Simulation summary

BGa3P4 (space group P-4m2, #115), Pmm2-type ordering / HSE06 / calculated band gap 1.41 eV
CrGa2MgRh4 (space group P4/mmm, #123) / PBEsol / DOS within ~0.4 eV of E_F 0.499 states/eV per atom / VRH shear modulus G 95.95 GPa / Hill Young's modulus E_H 247.7 GPa / highest spin moment of any atom 2.401 μ_B / Poisson's ratio (Voigt–Reuss–Hill average) 0.290 / polycrystalline longitudinal elastic wave velocity v_l 5.803 km s⁻¹
C15 Al2U, +1.6% [001] uniaxial strain / PET-OMat-S (machine-learned potential) (remark: without LO-TO splitting) / highest-frequency Γ mode without LO–TO splitting 416 cm⁻¹
ε-CW2, (11-20) in-plane biaxial strain of +1% / r2SCAN / out-of-plane strain normal to (11-20) -0.846 %
MoPd8 (space group I4/mmm) / MACE-MPA-0 (machine-learned potential) (remark: without LO-TO splitting) / highest-frequency Γ mode without LO–TO splitting 187 cm⁻¹
C4H10N4O2 (space group P-1, #2), under an applied pressure of 1 GPa / r2SCAN0 (remark: doubtful: the cells may differ in a second way, such as a distortion that only some of them made, so their differences needn't come from the stated change) / calculated min. direct gap 7.549 eV
Cl6K2NaY (space group R-3, #148), (0001) in-plane biaxial strain of +1.5% / HSE06 / strong-absorption onset (α = 10 μm⁻¹) 6.906 eV / reflectivity R(λ = 589 nm) 5.541 % / refractive index at 589 nm 1.616 / absorption index k at 589 nm 0.000 / refractive index at 193 nm 2.004 / absorption index k at 193 nm 0.000
OPbSe2Sr (space group Pnma, #62) / r2SCAN / volume per atom 24.7 Å³ per atom
Ti3PtAu2 (space group P4/mmm), on the lattice of Sc3PtAu2 / r2SCAN / average nearest-neighbor distance 2.875 Å / mean first-shell distance ⟨R⟩ for the Ti site 3.042 Å
BFe4U (space group P6/mmm, #191) / PBEsol (remark: doubtful) / net magnetic moment μ 0.41 Bohr magnetons per atom
Be2Mg3Se2Te3 (space group R3m, #160) / B3LYP / calculated min. direct gap 2.751 eV
Ga2Al2N3Sb (space group R3m) / HSE06 / DOS within ~0.2 eV of E_F 0.100 states/eV per atom
Co2GeTi (space group P4/mmm, #123) / PET-OMat-S (machine-learned potential) / energy relative to the Fm-3m ordering 172.1 meV atom⁻¹
SnZr2 (space group I4/mmm, #139) / r2SCAN / DOS within ~0.2 eV of E_F 0.750 states/eV per atom / E − E(I4/mcm) -24.13 meV atom⁻¹
Au2CdSe4Si (space group I-42m, #121) / PBEsol / formation energy -0.19 eV/atom
MnSb3Zr5 (space group P63/mcm, #193), moments aligned ferromagnetically / MS-B86bl / DOS within ~0.4 eV of E_F 0.744 states/eV per atom / spin polarisation near the Fermi level -14.86 % / highest spin moment of any atom 2.887 μ_B
MnN (space group I4/mmm), +2% biaxial strain in the (001) plane / r2SCAN / DOS within ~0.4 eV of E_F 0.294 states/eV per atom / highest spin moment of any atom 3.497 μ_B / orbital magnetic moment of the most magnetic element -0.005 μ_B / E(ε) − E(0) 9.567 meV atom⁻¹ / mean in-plane normal stress in the tension-positive convention 7.704 GPa [experiment: unstrained MnN (θ, tetragonally distorted rocksalt, I4/mmm): ordered moment = 3.3 μB (for Mn, 298 K, neutron powder diffraction)]
Ag3F7Fe (space group Cmmm, #65), +1.8% [100]/[001] shear strain / r2SCAN / reflectivity R(λ = 589 nm) 9.989 % / refractive index at 589 nm 1.359 / absorption index k at 589 nm 0.689 / refractive index at 193 nm 1.637 / absorption index k at 193 nm 0.477
LaLiS2 (space group R-3m, #166) / MACE-MPA-0+D3(BJ) (machine-learned potential) / lowest optical-branch frequency at the BZ center (negative for an imaginary mode) 140.3 cm⁻¹
RbCdCO3H (space group P-6m2, #187) / PBEsol / formation energy -1.20 eV/atom
Mg5PbS4Se2 (space group P3m1, #156) / r2SCAN / formation energy -1.40 eV/atom
AgCl6K2Rh (space group Fm-3m, #225) / LDA (remark: doubtful: it includes the strain energy of another functional's geometry) / formation energy -1.40 eV/atom
Cu3FeHf4 (space group P4/mmm, #123) / PBEsol+SOC / net magnetic moment μ 0.08 Bohr magnetons per atom
L12 FePt3 (space group Pm-3m, #221) / PBEsol (remark: not the ground state) / net magnetic moment μ 1.08 Bohr magnetons per atom [experiment: FePt3 (disordered, Fm-3m): saturation moment per atom = 1 μB (disordered by plastic deformation, 24.9 at.% Fe)]